We ran r2SCAN+rVV10 on MoOCl4 adsorbed on H-terminated Ge(100)-(2×1), one H per surface dimer atom (lateral cell area: 1.28 nm²) (remark: an electron probably moves on adsorption) and found that its nearest-neighbor distance from the molecule's Mo to surface H is 2.35 angstrom and its relative lengthening of the molecule's most elongated Mo-Cl bond upon adsorption is 4 %.